When AuBiF4 [Cmmm] is calculated with rev-vdW-DF2 (remark: doubtful), the hole mass (harmonic mean over directions) is 2.758 m_e.
When Mg₃SSeTe [P3m1] is calculated with WC, the hole mass (harmonic mean over directions) is 0.460 m_e.
We ran rev-vdW-DF2 on Ge₈S₃Se₄Te [Pm] and found that its hole mass (harmonic mean over directions) is 0.460 m_e.
We ran PBE+D3 on Cd₃HgS₃Se [Pm] (-1.5% [001] uniaxial strain) and found that its hole mass (harmonic mean over directions) is 0.218 m_e, its energy relative to the unstrained cell is 0.638 meV/atom and its uniaxial stress, positive in tension is -0.526 GPa.
When YSc2AlN4 [P1] (P1 order with 58% unlike pairs) is calculated with rev-vdW-DF2, the hole mass (harmonic mean over directions) is 0.598 m_e.
We ran LDA on a two-dimensional crystal of SnMgO₂ (ε_biax = +2% in plane) (remark: doubtful: it relaxed to a cell whose proportions differ from the given one's by over 8%) and found that its hole mass (harmonic mean over directions) is 1.199 m_e, its energy relative to the unstrained cell is 5.217 meV/atom and its mean in-plane stress, positive in tension is 3.217 N/m.
When Pb₃Si₃N₈ [R3] (lattice parameters set to Ge₃Si₃N₈ values) is calculated with PBEsol, the hole mass (harmonic mean over directions) is 1.170 m_e.
When Mo4SSeTe6 [Pm] (+0.5% uniaxial strain along [010]) is calculated with r2SCAN+D3(BJ), the hole mass (harmonic mean over directions) is 1.312 m_e, the energy relative to the unstrained cell is 0.212 meV/atom and the uniaxial stress, positive in tension is 0.663 GPa.
When ScGe₂SbSe₅ [P3m1] is calculated with rev-vdW-DF2, the hole mass (harmonic mean over directions) is 0.856 m_e.
We ran r2SCAN+D3(BJ)-ATM on TiSiC₂ [R3m] (+0.8% [0001] uniaxial strain) and found that its hole mass (harmonic mean over directions) is 1.376 m_e, its energy relative to the unstrained cell is 0.806 meV/atom and its uniaxial stress, positive in tension is 2.783 GPa.
When Y₃CF₅ [P6̄2m] (at 4 GPa) is calculated with PBEsol (remark: doubtful), the hole mass (harmonic mean over directions) is 0.562 m_e.
When cubic Cs₃Sb [Fm3̄m] (at 1 GPa) is calculated with PBEsol, the hole mass (harmonic mean over directions) is 0.583 m_e.
When AlSb [F-43m] is calculated with r2SCAN, the hole mass (harmonic mean over directions) is 0.204 m_e. In experiments on AlSb (F-43m), the hole mass is 0.4 m_e (zincblende, 300 K).
We ran PBE on YScIn₂N₄ [C2] (remark: doubtful) and found that its hole mass (harmonic mean over directions) is 0.642 m_e.
We ran r2SCAN+D3(BJ) on BiBr [C2/m] and found that its hole mass (harmonic mean over directions) is 0.461 m_e.
When SnCl₄ [P2/c] is calculated with rVV10 (remark: doubtful), the hole mass (harmonic mean over directions) is 1.479 m_e.
When Pb₂ZrSnSe₆ [Cm] ([100]–[010] shear strain: +1.5%) is calculated with r2SCAN, the hole mass (harmonic mean over directions) is 1.059 m_e, the energy relative to the unstrained cell is 0.257 meV/atom and the shear stress is 0.160 GPa.
When CuP₂ [P2₁/c] (+2.4% [010] uniaxial strain, lateral dimensions fixed) is calculated with LDA (remark: doubtful), the hole mass (harmonic mean over directions) is 0.407 m_e.
When Sn₂OF₅ [C2/m] is calculated with LDA (remark: doubtful), the hole mass (harmonic mean over directions) is 2.117 m_e.
We ran PBE+D3(BJ) on Ga₄Te₂SeS [Pm] and found that its hole mass (harmonic mean over directions) is 0.234 m_e, its shear modulus (Hill average) is 17.36 GPa, its Young's modulus (Hill average) is 43.44 GPa, its Poisson's ratio (Hill average) is 0.251 and its longitudinal speed of sound in a polycrystal is 3.213 km/s.
When CuNbO3 [R-3c] is calculated with GLLB-SC (remark: doubtful), the hole mass (harmonic mean over directions) is 3.222 m_e.
We ran GFN1-xTB (tight binding) on 4H-Si ((112̄0) biaxial strain, ε = +3%) and found that its hole mass (harmonic mean over directions) is 0.402 m_e, its energy relative to the unstrained cell is 19.71 meV/atom and its mean in-plane stress, positive in tension is 4.511 GPa. In experiments on unstrained Si (phase not stated), the hole mass is 0.16 m_e (smallest effective mass).
We ran r2SCAN+D3(BJ)-ATM on Hf₂ZrGe₃N₈ [P1] (lattice parameters set to Hf₂ZrSi₃N₈ values) (remark: doubtful) and found that its hole mass (harmonic mean over directions) is 2.088 m_e.
We ran PBE+D3 on CsKPb₂Br₆ [P4/mmm] and found that its hole mass (harmonic mean over directions) is 0.126 m_e.